dissociative attachment process e + RuF₃Cl → F⁻ + RuF₂Cl in the gas phase
functional: B2GP-PLYP-D3(BJ)//ωB97X-D3(BJ)
remark: not checked against measurements; a ground state's spin is unsure
0 K thermochemical limit for the reaction: -0.22 eV